Relaxed structures from a DFT study of interstitial H in amorphous In-Ge oxide (In:Ge = 5:1)

They can include metastable forms and reference structures, such as a clean host or a free molecule. Learned potentials proposed many of the starting structures, and made any amorphous part.

A periodic cell (Ge10HIn50O95, charge -1), relaxed in r2SCAN:
156
Lattice="12.6185 0 0 0 12.6185 0 0 0 12.6185" pbc="T T T"
O 11.145 2.827 0.075
In 4.774 8.176 0.235
O 11.244 9.586 0.16
O 2.944 11.817 0.249
O 4.683 1.133 0.28
O 8.641 4.622 0.36
In 8.057 6.857 0.835
O 6.815 8.507 0.937
In 7.529 10.495 0.89
O 0.421 12.265 1.034
In 11.219 7.737 1.15
In 5.063 5.088 1.204
In 12.485 1.73 1.252
O 3.618 6.678 1.316
O 5.819 11.652 1.315
In 11.24 11.274 1.388
O 11.154 5.516 1.533
In 6.389 1.15 1.681
O 2.048 1.862 1.736
O 8.632 2.049 1.99
O 6.046 3.314 1.954
O 1.382 5.328 2.005
O 9.198 11.183 2.041
O 4.505 9.105 2.176
In 2.228 12.323 2.232
O 6.92 5.965 2.349
O 9.456 7.775 2.444
In 8.002 4.027 2.457
O 0.166 7.751 2.509
O 1.835 10.206 2.573
Ge 12.386 5.043 2.674
O 12.554 3.257 2.929
O 3.788 4.216 2.866
O 11.397 0.695 2.977
In 6.14 8 3.167
O 7.206 9.797 3.195
O 11.638 10.133 3.157
O 4.892 1.359 3.29
In 9.323 0.504 3.362
In 2.879 6.274 3.393
Ge 0.643 9.148 3.393
In 2.031 3.077 3.452
Ge 3.427 9.634 3.452
O 7.224 0.233 3.551
Ge 4.961 3.075 3.605
In 9.247 9.687 3.588
O 3.714 11.501 3.579
In 5.88 11.257 3.891
O 9.069 4.725 4.037
O 4.871 6.585 3.97
O 2.348 8.243 3.973
O 11.764 5.77 4.131
O 1.701 0.836 4.168
In 9.749 6.636 4.335
O 6.321 3.688 4.559
O 4.825 9.468 4.694
In 12.342 1.358 4.772
O 1.713 4.878 4.804
O 9.561 11.477 4.833
O 9.013 1.945 4.906
O 3.577 2.681 4.943
O 7.547 7.244 4.997
O 0.655 9.789 5.071
O 10.053 8.532 5.17
In 11.504 10.798 5.249
In 3.507 0.463 5.339
In 7.033 1.453 5.305
In 6.036 5.67 5.413
In 9.721 3.702 5.74
O 5.403 12.233 5.699
O 11.752 3.031 5.863
In 12.614 5.602 6.037
O 7.47 9.966 6.073
O 12.069 12.537 6.194
O 4.142 5.537 6.386
O 10.273 5.785 6.399
In 2.795 3.915 6.469
Ge 7.583 8.277 6.46
O 5.624 2.054 6.671
O 0.018 7.586 6.692
O 3 10.745 6.743
O 1.429 2.317 6.849
In 4.825 9.695 6.812
In 1.386 9.137 6.91
In 8.868 11.239 6.929
O 7.85 0.42 7.046
O 3.196 8.158 6.984
O 5.982 7.922 7.151
In 10.719 8.089 7.248
O 10.796 10.268 7.204
O 6.816 5.248 7.279
Ge 12.5 2.779 7.645
Ge 3.338 6.55 7.584
O 3.531 0.36 7.688
O 9.013 3.424 7.722
O 1.807 5.658 7.668
In 5.782 0.23 7.808
O 8.691 7.964 7.779
O 12.116 4.545 7.851
In 5.988 3.496 8.06
O 0.883 10.8 8.16
O 11.273 1.631 8.272
O 3.76 3.533 8.298
O 5.885 10.829 8.312
In 11.747 12.046 8.27
Ge 2.586 11.418 8.404
In 8.941 1.522 8.646
In 9.985 5.076 8.603
In 6.345 6.618 8.887
O 9.545 12.067 8.864
In 2.621 1.831 8.973
O 4.155 6.548 9.125
O 10.988 6.945 9.106
O 6.714 1.732 9.181
O 0.748 2.709 9.289
O 3.323 9.972 9.336
In 0.329 5.852 9.447
O 1.08 8.028 9.514
O 5.83 4.663 9.814
O 8.37 5.81 9.849
O 2.201 12.516 9.775
O 6.961 8.25 10.076
O 10.419 9.459 10.069
In 9.053 7.87 10.189
O 11.301 4.498 10.344
In 3.738 4.617 10.253
In 6.26 10.261 10.291
Ge 2.337 8.961 10.401
O 11.921 12.362 10.365
O 9.613 2.098 10.543
In 11.788 2.155 10.598
O 3.864 2.387 10.602
O 1.793 5.223 10.741
O 5.305 12.193 10.837
In 9.941 11.375 10.885
In 12.12 8.724 10.993
In 5.879 1.577 11.103
In 7.284 4.726 11.31
O 1.187 9.994 11.278
O 8.035 10.593 11.469
O 3.087 7.873 11.556
In 1.115 12.105 11.561
O 0.959 1.671 11.886
H 6.55 3.19 11.888
O 4.966 10.025 11.95
O 12.578 6.975 12.145
O 9.697 7.071 12.146
In 10.64 4.962 12.217
O 6.118 6.192 12.319
O 7.38 0.907 12.445
In 2.944 2.323 12.502
O 3.588 4.355 12.463
Ge 4.668 11.795 12.489
In 9.255 1.723 12.59
In 1.957 6.199 12.607
O 10.355 12.556 12.573

A periodic cell (Ge10HIn50O95, charge -1), relaxed in HSE06:
156
Lattice="12.6185 0 0 0 12.6185 0 0 0 12.6185" pbc="T T T"
O 11.144 2.786 0.066
O 11.241 9.567 0.189
O 2.954 11.825 0.247
O 4.685 1.138 0.282
In 4.752 8.223 0.266
O 8.645 4.602 0.354
In 8.042 6.865 0.812
O 6.812 8.52 0.931
In 7.535 10.498 0.876
O 0.409 12.275 1.039
In 11.216 7.716 1.149
In 5.075 5.088 1.173
In 12.5 1.738 1.261
O 3.651 6.681 1.292
O 5.839 11.661 1.287
In 11.233 11.263 1.376
O 11.198 5.508 1.5
In 6.386 1.156 1.688
O 2.065 1.856 1.737
O 8.637 2.04 1.987
O 6.06 3.336 1.97
O 1.405 5.401 2.002
O 9.193 11.156 2.041
O 4.515 9.104 2.21
In 2.235 12.325 2.22
O 6.928 5.98 2.333
In 8.022 4.03 2.431
O 9.459 7.761 2.439
O 0.142 7.782 2.519
O 1.846 10.233 2.611
Ge 12.42 5.069 2.661
O 12.61 3.292 2.885
O 3.793 4.231 2.855
O 11.392 0.742 2.997
In 6.154 7.976 3.161
O 7.202 9.766 3.228
O 11.659 10.174 3.163
O 4.926 1.404 3.322
In 9.321 0.513 3.372
In 2.05 3.084 3.445
In 2.897 6.293 3.384
Ge 0.644 9.165 3.393
O 7.224 0.214 3.543
Ge 3.436 9.654 3.474
Ge 4.978 3.122 3.605
In 9.247 9.674 3.58
O 3.742 11.519 3.557
In 5.899 11.232 3.92
O 9.093 4.708 4.009
O 4.872 6.6 3.988
O 2.354 8.255 3.952
O 11.773 5.77 4.113
O 1.724 0.854 4.169
In 9.75 6.618 4.322
O 6.301 3.732 4.583
O 4.801 9.496 4.73
In 12.37 1.333 4.785
O 1.708 4.89 4.804
O 9.563 11.468 4.824
O 8.972 1.944 4.906
O 3.577 2.717 4.939
O 7.536 7.229 5.019
O 10.047 8.511 5.148
O 0.63 9.752 5.082
In 11.499 10.788 5.249
In 3.555 0.525 5.296
In 7.014 1.429 5.305
In 6.012 5.684 5.445
In 9.729 3.684 5.72
O 5.415 12.269 5.682
O 11.747 2.998 5.853
In 12.599 5.61 6.027
O 7.486 9.957 6.107
O 12.072 12.514 6.187
O 4.116 5.547 6.401
O 10.287 5.759 6.367
In 2.773 3.93 6.468
Ge 7.579 8.269 6.468
O 5.629 2.048 6.676
O 0.014 7.579 6.711
In 4.794 9.658 6.848
O 2.995 10.716 6.77
O 1.424 2.335 6.854
In 1.376 9.138 6.917
In 8.879 11.244 6.914
O 3.17 8.146 7.026
O 7.845 0.406 7.054
O 5.983 7.92 7.167
In 10.712 8.079 7.223
O 10.785 10.256 7.193
O 6.774 5.236 7.304
Ge 12.493 2.775 7.642
Ge 3.323 6.54 7.613
O 3.52 0.352 7.676
O 9.052 3.414 7.708
O 1.797 5.657 7.694
In 5.773 0.22 7.802
O 12.12 4.536 7.84
O 8.701 7.931 7.759
In 5.949 3.487 8.069
O 0.874 10.805 8.151
O 11.278 1.616 8.253
O 3.738 3.532 8.296
O 5.843 10.827 8.324
In 11.749 12.047 8.265
Ge 2.576 11.418 8.4
In 8.941 1.521 8.639
In 9.996 5.058 8.595
O 9.559 12.066 8.846
In 6.336 6.605 8.902
In 2.612 1.825 8.961
O 4.157 6.533 9.137
O 10.972 6.922 9.078
O 6.702 1.729 9.174
O 0.733 2.686 9.287
O 3.289 9.981 9.353
In 0.32 5.852 9.454
O 1.057 8.036 9.554
O 5.815 4.652 9.822
O 8.375 5.776 9.843
O 2.189 12.52 9.761
O 6.991 8.247 10.049
O 10.41 9.436 10.105
In 9.072 7.826 10.169
In 3.729 4.602 10.258
In 6.264 10.254 10.289
O 11.303 4.503 10.353
Ge 2.312 8.98 10.417
O 11.921 12.368 10.361
O 9.626 2.063 10.536
In 11.789 2.126 10.594
O 3.851 2.377 10.594
O 1.8 5.252 10.746
O 5.314 12.197 10.846
In 9.925 11.367 10.855
In 12.119 8.745 11.027
In 5.873 1.577 11.096
In 7.287 4.711 11.301
O 1.171 10.022 11.287
O 8.015 10.625 11.459
O 3.073 7.915 11.579
In 1.117 12.123 11.556
O 0.969 1.669 11.897
H 6.541 3.195 11.89
O 4.971 10.034 11.943
O 9.687 7.046 12.142
In 10.622 4.925 12.221
O 12.597 7.013 12.159
O 6.16 6.176 12.317
O 7.364 0.959 12.452
In 2.952 2.319 12.5
O 3.603 4.34 12.454
Ge 4.678 11.806 12.485
In 9.261 1.688 12.587
In 1.96 6.238 12.596
O 10.318 12.507 12.558

A periodic cell (Ge10HIn50O95, charge -1), relaxed in r2SCAN:
156
Lattice="12.6185 0 0 0 12.6185 0 0 0 12.6185" pbc="T T T"
O 11.071 2.84 0.072
O 10.299 12.609 0.055
O 4.858 1.301 0.249
In 4.678 8.32 0.244
O 11.27 9.582 0.238
O 3.039 12.056 0.259
O 8.744 4.686 0.392
In 8.014 6.82 0.712
O 6.76 8.473 0.815
In 7.554 10.418 0.919
O 0.473 12.25 1.039
In 12.445 1.718 1.246
In 5.079 5.095 1.205
In 11.235 7.744 1.202
O 6.04 11.845 1.157
O 3.639 6.7 1.281
In 11.283 11.287 1.413
O 11.187 5.541 1.568
O 2.025 1.881 1.765
In 6.271 1.212 1.872
O 8.393 1.845 1.859
O 1.396 5.314 2.029
O 6.044 3.357 2.112
O 9.22 11.132 2.052
O 4.531 9.137 2.173
In 8.033 4.009 2.334
O 6.931 5.994 2.304
In 2.263 12.368 2.301
O 9.445 7.766 2.433
O 0.249 7.745 2.483
Ge 12.401 5.057 2.716
O 1.854 10.276 2.699
O 11.39 0.664 2.918
O 3.767 4.247 2.889
O 12.53 3.264 2.957
In 6.134 7.94 3.127
O 7.232 9.739 3.124
O 11.686 10.105 3.176
In 9.273 0.378 3.268
O 4.78 1.448 3.408
In 2.878 6.281 3.406
Ge 0.701 9.107 3.436
In 2.019 3.087 3.483
Ge 3.49 9.69 3.475
O 3.863 11.519 3.525
In 9.304 9.627 3.591
O 7.158 0.254 3.731
Ge 4.937 3.179 3.745
O 9.09 4.644 3.931
O 4.876 6.535 3.955
O 2.404 8.261 3.961
O 11.713 5.819 4.131
O 1.715 0.898 4.202
In 6.058 11.133 4.17
In 9.655 6.574 4.276
In 12.267 1.416 4.722
O 9.275 1.878 4.696
O 6.283 3.755 4.725
O 4.842 9.361 4.704
O 1.646 4.923 4.837
O 9.621 11.406 4.79
O 3.531 2.82 5.009
O 7.513 7.188 4.979
O 9.965 8.409 5.197
O 0.571 9.566 5.159
In 11.604 10.848 5.222
In 3.678 0.621 5.336
In 7.311 1.64 5.445
In 5.978 5.735 5.527
In 9.678 3.665 5.693
O 11.754 3.125 5.847
O 7.476 9.956 5.921
O 5.175 11.837 5.886
In 12.509 5.527 6.02
O 12.109 12.582 6.17
O 4.074 5.614 6.399
O 10.153 5.654 6.441
Ge 7.567 8.286 6.392
O 5.504 1.819 6.51
In 2.726 4 6.538
O 12.614 7.437 6.847
In 4.735 9.707 6.832
O 2.838 10.603 6.789
O 7.814 0.207 6.932
O 1.397 2.376 6.877
In 8.925 11.129 6.87
O 8.21 2.909 7.012
In 1.332 9.028 7.049
O 5.981 7.932 7.119
O 10.845 10.221 7.135
In 10.694 8.081 7.231
O 3.205 8.141 7.29
O 6.708 5.263 7.424
Ge 12.45 2.807 7.649
O 3.445 0.289 7.657
In 5.785 0.081 7.75
Ge 3.431 6.511 7.763
O 8.645 8.026 7.751
In 6.059 3.343 7.918
O 12.138 4.584 7.891
O 1.909 5.63 7.892
O 11.156 1.68 8.137
O 0.786 10.768 8.229
O 3.817 3.457 8.262
In 11.728 12.072 8.251
O 5.892 10.717 8.351
Ge 2.496 11.408 8.389
In 8.887 1.477 8.507
In 9.997 5.137 8.672
O 9.579 12.025 8.746
In 2.552 1.804 8.879
In 6.484 6.741 8.919
O 6.711 1.539 9.031
H 9.264 3.59 8.983
O 10.908 7 9.14
O 4.396 6.36 9.232
O 0.662 2.635 9.285
O 3.291 10.058 9.408
In 0.368 5.881 9.497
O 1.046 8.089 9.555
O 2.133 12.527 9.756
O 8.274 5.915 9.897
O 5.85 3.97 10.016
O 7.024 8.368 10.145
O 10.416 9.572 10.144
In 9.1 7.947 10.236
In 3.784 4.502 10.278
In 6.309 10.353 10.335
O 11.407 4.535 10.408
Ge 2.308 9.035 10.433
O 11.934 12.396 10.368
O 9.687 1.601 10.48
In 11.771 2.113 10.625
O 3.646 2.3 10.607
O 1.866 5.238 10.772
In 9.932 11.58 10.847
O 5.441 12.344 10.84
In 5.733 1.818 10.876
In 12.102 8.793 11.055
In 7.4 4.541 11.285
O 1.192 10.03 11.382
O 3.092 7.917 11.533
O 8.035 10.826 11.522
In 1.139 12.15 11.574
O 0.901 1.701 11.934
O 7.332 2.555 11.966
O 4.96 10.172 11.968
O 12.587 6.978 12.143
In 10.746 5.037 12.247
O 9.742 7.12 12.157
O 6.215 5.981 12.251
In 9.2 1.786 12.511
O 3.647 4.29 12.487
Ge 4.763 11.963 12.456
In 2.929 2.293 12.562
In 1.972 6.208 12.614

A periodic cell (Ge10HIn50O95, charge -1), relaxed in HSE06:
156
Lattice="12.6185 0 0 0 12.6185 0 0 0 12.6185" pbc="T T T"
In 1.965 6.287 0.001
O 10.245 12.57 0.018
O 11.074 2.806 0.065
O 11.246 9.587 0.249
O 4.874 1.287 0.256
In 4.669 8.353 0.267
O 3.049 12.06 0.255
O 8.744 4.661 0.403
In 7.995 6.807 0.698
O 6.761 8.474 0.81
In 7.551 10.417 0.917
O 0.454 12.266 1.042
In 5.093 5.083 1.187
O 3.672 6.693 1.248
In 11.219 7.743 1.193
O 6.05 11.845 1.155
In 12.468 1.737 1.259
In 11.266 11.296 1.4
O 11.232 5.543 1.535
O 8.38 1.825 1.837
O 2.049 1.868 1.768
In 6.265 1.206 1.893
O 1.422 5.4 2.028
O 6.055 3.358 2.135
O 9.21 11.128 2.058
O 4.536 9.118 2.197
In 8.04 3.995 2.334
O 6.919 5.999 2.291
In 2.267 12.362 2.292
O 9.447 7.764 2.436
O 0.201 7.777 2.498
Ge 12.438 5.088 2.697
O 1.86 10.285 2.701
O 11.378 0.717 2.929
O 12.593 3.303 2.911
O 3.769 4.251 2.895
In 6.143 7.924 3.125
O 7.22 9.727 3.142
O 11.7 10.155 3.175
In 9.262 0.381 3.272
O 4.791 1.469 3.431
In 2.895 6.29 3.407
Ge 0.692 9.131 3.426
In 2.038 3.078 3.49
Ge 3.488 9.693 3.48
O 3.867 11.513 3.503
In 9.291 9.624 3.586
O 7.148 0.237 3.74
Ge 4.941 3.198 3.753
O 9.081 4.649 3.924
O 2.396 8.267 3.933
O 4.872 6.553 3.973
O 11.718 5.807 4.11
O 1.729 0.91 4.207
In 6.041 11.126 4.174
In 9.665 6.568 4.268
In 12.294 1.387 4.737
O 9.204 1.905 4.66
O 6.257 3.777 4.75
O 4.817 9.38 4.724
O 1.642 4.929 4.849
O 9.617 11.402 4.783
O 3.53 2.838 5.02
O 7.5 7.183 4.988
O 0.567 9.567 5.149
O 9.969 8.405 5.174
In 11.589 10.827 5.224
In 3.696 0.653 5.347
In 7.298 1.623 5.46
In 5.957 5.742 5.544
In 9.667 3.655 5.684
O 11.735 3.085 5.838
O 7.48 9.949 5.946
O 5.164 11.853 5.88
In 12.492 5.539 6.006
O 12.104 12.553 6.159
O 4.056 5.632 6.421
O 10.18 5.636 6.403
Ge 7.556 8.277 6.393
O 5.506 1.814 6.52
In 2.715 4.018 6.548
O 12.611 7.449 6.83
In 4.724 9.699 6.847
O 2.84 10.591 6.803
O 7.811 0.193 6.94
O 1.392 2.395 6.889
In 8.927 11.133 6.858
O 8.218 2.888 7.017
In 1.337 9.03 7.026
O 5.977 7.933 7.129
O 10.82 10.216 7.131
In 10.688 8.082 7.211
O 3.195 8.143 7.343
O 6.675 5.248 7.431
Ge 12.439 2.805 7.643
In 5.78 0.07 7.748
O 3.426 0.288 7.658
O 8.648 7.982 7.72
Ge 3.438 6.513 7.8
In 6.05 3.331 7.927
O 12.164 4.583 7.874
O 1.922 5.637 7.938
O 11.168 1.651 8.111
O 0.774 10.768 8.201
In 11.727 12.076 8.25
O 3.801 3.457 8.269
O 5.854 10.72 8.367
Ge 2.477 11.413 8.383
In 8.889 1.466 8.508
In 10.038 5.154 8.665
O 9.582 12.023 8.755
In 2.539 1.809 8.878
H 9.354 3.599 8.876
In 6.498 6.729 8.916
O 6.704 1.523 9.022
O 10.889 7.011 9.11
O 4.419 6.344 9.249
O 0.64 2.628 9.286
O 3.254 10.082 9.423
In 0.401 5.867 9.522
O 1.031 8.087 9.597
O 2.086 12.538 9.733
O 8.274 5.881 9.893
O 5.849 3.94 10.017
O 7.056 8.364 10.111
In 9.114 7.906 10.233
O 10.412 9.541 10.164
In 3.796 4.484 10.297
In 6.314 10.34 10.336
O 11.443 4.599 10.429
Ge 2.283 9.057 10.441
O 11.916 12.393 10.37
O 9.697 1.7 10.456
In 11.78 2.081 10.629
O 3.645 2.274 10.603
O 1.904 5.268 10.814
In 9.925 11.521 10.837
In 5.733 1.805 10.87
O 5.455 12.339 10.853
In 12.103 8.81 11.078
In 7.405 4.513 11.274
O 1.171 10.061 11.378
O 8.024 10.808 11.52
O 3.081 7.974 11.557
In 1.135 12.167 11.572
O 0.912 1.699 11.946
O 7.344 2.536 11.936
O 4.976 10.178 11.972
O 6.253 5.945 12.248
O 12.611 7.045 12.17
O 9.725 7.094 12.161
In 10.72 4.996 12.258
In 9.197 1.763 12.492
O 3.716 4.231 12.479
Ge 4.777 11.967 12.46
In 2.952 2.275 12.566

A periodic cell (Ge10HIn50O95, charge -1), relaxed in r2SCAN:
156
Lattice="12.6185 0 0 0 12.6185 0 0 0 12.6185" pbc="T T T"
In 9.155 1.717 0.007
O 10.589 0.042 0.135
O 11.036 2.848 0.059
O 4.781 1.315 0.231
In 4.794 8.238 0.19
O 11.365 9.478 0.201
O 2.972 12.054 0.202
O 8.63 4.877 0.478
In 8.037 6.997 0.794
O 6.841 8.67 0.804
In 7.544 10.716 0.884
O 7.968 0.385 1.125
O 0.509 12.206 1.091
In 12.339 1.599 1.203
In 5.012 5.112 1.221
In 11.288 7.679 1.208
O 3.571 6.703 1.304
O 5.676 11.673 1.321
In 11.384 11.14 1.378
O 11.192 5.503 1.554
O 1.96 1.887 1.746
In 6.163 1.16 1.793
O 9.363 10.908 1.98
O 6.076 3.327 2.051
O 1.381 5.227 2.078
O 4.49 9.097 2.143
O 9.152 2.433 2.27
O 6.826 6.135 2.309
In 2.266 12.373 2.28
In 7.892 4.258 2.466
O 0.339 7.733 2.461
O 9.508 7.723 2.504
H 9.988 2.831 2.555
O 1.868 10.254 2.65
Ge 12.368 5.021 2.742
O 3.785 4.247 2.89
In 9.213 0.237 2.962
O 11.319 0.677 3.028
O 12.454 3.231 3.014
In 6.087 8.056 3.194
O 7.222 9.864 3.168
O 11.688 10.023 3.192
O 4.782 1.437 3.394
In 2.007 3.132 3.425
In 2.837 6.319 3.393
Ge 0.729 9.106 3.442
Ge 3.486 9.696 3.454
In 9.273 9.595 3.597
O 3.798 11.545 3.564
O 7.26 0.432 3.77
Ge 4.927 3.163 3.753
O 9.157 4.652 3.989
O 4.802 6.627 3.994
O 2.402 8.295 4.038
O 11.744 5.892 4.126
In 6.011 11.294 4.062
O 1.704 0.885 4.188
In 9.68 6.573 4.379
O 6.274 3.905 4.6
O 4.875 9.453 4.669
O 9.596 11.462 4.718
In 12.332 1.483 4.751
O 1.617 4.903 4.851
O 7.492 7.204 4.925
O 3.526 2.785 5.005
O 0.616 9.705 5.133
In 11.606 10.949 5.154
In 3.569 0.559 5.316
In 7.463 1.852 5.372
O 9.677 8.449 5.367
In 5.936 5.826 5.537
O 5.256 12.009 5.819
O 11.607 3.08 5.908
In 9.527 3.658 5.853
In 12.471 5.554 6.044
O 7.455 10.016 6.042
O 12.044 0.028 6.179
Ge 7.772 8.314 6.331
O 4.072 5.57 6.428
O 10.174 5.697 6.43
O 5.718 2.032 6.529
In 2.696 3.987 6.521
O 1.325 2.382 6.836
O 12.606 7.525 6.753
In 4.896 9.729 6.805
O 2.989 10.639 6.755
In 8.931 11.249 6.821
O 7.961 0.448 6.931
In 1.427 9.056 6.941
O 6.106 7.937 7.049
O 10.858 10.275 7.067
O 3.275 8.148 7.224
O 6.744 5.238 7.393
In 10.748 8.171 7.364
O 3.465 0.362 7.608
In 5.849 0.219 7.675
Ge 12.419 2.809 7.685
Ge 3.414 6.521 7.75
O 8.689 7.96 7.817
O 8.953 3.432 7.948
O 12.105 4.589 7.906
O 1.872 5.667 7.858
In 5.966 3.436 8.052
O 0.865 10.777 8.129
In 11.757 12.022 8.238
O 11.222 1.636 8.296
O 3.764 3.477 8.277
O 5.907 10.86 8.338
Ge 2.571 11.402 8.357
In 8.925 1.449 8.655
In 9.933 5.131 8.665
O 9.592 11.992 8.734
In 6.523 6.784 8.841
In 2.539 1.802 8.9
O 6.711 1.606 9.079
O 4.412 6.356 9.194
O 10.99 6.968 9.183
O 0.692 2.705 9.308
O 3.323 10.026 9.369
In 0.342 5.877 9.483
O 1.091 8.065 9.539
O 2.186 12.501 9.733
O 8.281 5.891 9.897
O 5.798 4.03 10.116
O 7.018 8.38 10.127
O 10.458 9.563 10.102
In 3.729 4.525 10.29
In 9.091 7.983 10.267
In 6.336 10.388 10.306
O 11.974 12.318 10.339
O 11.141 4.408 10.358
Ge 2.361 9.005 10.422
O 9.675 1.403 10.606
In 11.748 2.089 10.619
O 3.652 2.311 10.607
O 1.798 5.202 10.763
In 9.981 11.63 10.872
O 5.522 12.344 10.938
In 5.762 1.836 10.964
In 12.137 8.731 11.003
In 7.311 4.686 11.391
O 1.222 9.994 11.354
O 3.126 7.866 11.516
O 8.095 10.838 11.462
In 1.142 12.104 11.551
O 0.858 1.639 11.915
O 4.885 10.109 11.855
O 7.381 2.681 11.997
O 12.582 6.899 12.112
In 10.631 5 12.246
O 9.746 7.147 12.156
O 6.075 6.175 12.299
Ge 4.683 11.855 12.444
In 2.869 2.289 12.537
O 3.577 4.309 12.496
In 1.962 6.196 12.608

A periodic cell (Ge10HIn50O95, charge -1), relaxed in HSE06:
156
Lattice="12.6185 0 0 0 12.6185 0 0 0 12.6185" pbc="T T T"
In 9.134 1.656 0.013
O 10.988 2.776 0.126
O 10.531 12.592 0.128
O 4.772 1.335 0.198
In 4.769 8.315 0.222
O 11.36 9.514 0.243
O 2.972 12.056 0.195
O 8.586 4.852 0.519
In 8.009 6.989 0.783
O 6.823 8.678 0.79
In 7.547 10.726 0.887
O 0.498 12.255 1.117
O 7.952 0.38 1.175
In 4.999 5.118 1.163
O 3.614 6.737 1.248
In 11.28 7.679 1.164
In 12.37 1.649 1.263
O 5.674 11.682 1.252
In 11.378 11.167 1.41
O 11.265 5.509 1.474
In 6.138 1.15 1.767
O 2.034 1.879 1.766
O 6.042 3.342 2.006
O 1.429 5.334 2.04
O 9.345 10.907 2.022
O 4.484 9.128 2.176
O 9.08 2.433 2.316
O 6.807 6.157 2.314
In 2.282 12.379 2.271
O 9.481 7.722 2.446
In 7.85 4.26 2.491
O 0.254 7.759 2.499
H 9.934 2.798 2.575
Ge 12.433 5.05 2.674
O 1.86 10.299 2.764
O 12.532 3.268 2.92
O 3.775 4.256 2.878
In 9.196 0.228 3.005
O 11.277 0.76 3.047
In 6.078 8.06 3.19
O 7.196 9.853 3.188
O 11.767 10.13 3.216
In 2.878 6.333 3.349
O 4.799 1.445 3.364
In 2.016 3.105 3.46
Ge 0.713 9.1 3.471
Ge 3.481 9.717 3.489
In 9.244 9.578 3.609
O 3.819 11.571 3.565
Ge 4.932 3.164 3.7
O 7.254 0.398 3.818
O 9.079 4.705 4.027
O 4.816 6.649 4.012
O 2.409 8.283 3.983
O 11.757 5.816 4.084
In 6.02 11.282 4.121
O 1.692 0.917 4.213
In 9.734 6.584 4.312
O 6.287 3.889 4.54
O 4.845 9.477 4.715
O 9.605 11.438 4.745
In 12.308 1.4 4.8
O 1.625 4.858 4.853
O 3.564 2.774 4.994
O 7.499 7.261 4.99
O 9.992 8.427 5.194
O 0.516 9.469 5.214
In 11.574 10.806 5.224
In 3.567 0.566 5.313
In 7.505 1.83 5.391
In 5.991 5.77 5.48
In 9.555 3.66 5.837
O 5.223 12.011 5.848
O 11.646 3.065 5.903
In 12.456 5.466 6.001
O 7.518 9.994 6.023
O 12.053 12.54 6.179
O 4.138 5.551 6.387
O 10.236 5.69 6.41
Ge 7.595 8.312 6.423
O 5.767 2.039 6.533
In 2.734 3.982 6.505
O 2.899 10.643 6.751
In 8.958 11.226 6.839
O 7.972 0.416 6.95
O 1.351 2.403 6.901
In 4.786 9.764 6.851
O 0.036 7.354 6.988
In 1.375 9.023 7.057
O 10.828 10.182 7.128
O 6.006 7.987 7.153
In 10.709 8.037 7.23
O 3.254 8.149 7.221
O 6.737 5.254 7.382
O 3.432 0.365 7.598
In 5.873 0.224 7.673
Ge 12.436 2.805 7.733
Ge 3.512 6.524 7.691
O 8.674 7.911 7.738
O 1.992 5.651 7.814
O 8.971 3.417 7.916
O 12.144 4.582 7.939
In 5.978 3.445 8.05
O 0.837 10.798 8.158
O 11.218 1.618 8.254
O 3.783 3.464 8.26
O 5.912 10.862 8.327
Ge 2.53 11.448 8.342
In 11.741 12.02 8.26
In 8.936 1.445 8.656
In 9.96 5.062 8.711
O 9.61 11.981 8.734
In 2.527 1.819 8.896
In 6.547 6.757 8.889
O 6.715 1.616 9.069
In 0.454 6.123 9.242
O 4.453 6.351 9.165
O 10.947 6.924 9.173
O 3.327 10.089 9.331
O 0.657 2.645 9.354
O 1.125 8.205 9.493
O 2.165 12.532 9.73
O 8.272 5.852 9.899
O 5.777 4.025 10.115
O 7.109 8.394 10.088
In 3.693 4.538 10.243
O 10.463 9.557 10.184
In 9.163 7.926 10.267
In 6.363 10.386 10.293
O 10.899 4.203 10.417
Ge 2.4 9.092 10.422
O 11.97 12.334 10.36
O 9.654 1.341 10.609
O 3.624 2.344 10.604
O 1.785 5.345 10.64
In 11.703 2.074 10.655
In 5.743 1.843 10.937
In 9.97 11.617 10.881
O 5.493 12.359 10.896
In 12.182 8.838 11.06
In 7.317 4.641 11.387
O 1.268 10.065 11.364
O 3.154 7.93 11.484
O 8.06 10.887 11.472
In 1.134 12.173 11.562
O 4.874 10.126 11.806
O 0.845 1.686 11.964
O 7.389 2.643 11.962
O 0.049 7.062 12.125
O 9.735 7.088 12.162
In 10.533 4.898 12.277
O 6.124 6.13 12.288
Ge 4.673 11.87 12.397
In 2.867 2.326 12.539
O 3.51 4.363 12.452
In 1.98 6.255 12.532
